Fe12SiB5 (Immm) by r²SCAN → magnetic moment 1.51 μ_B/atom
B₂O₅SrZn (C2) by phonons at Γ and the response to a field (r2SCAN) → total (electronic + ionic) dielectric constant passed to AMSET 7.9, effective POP energy 45 meV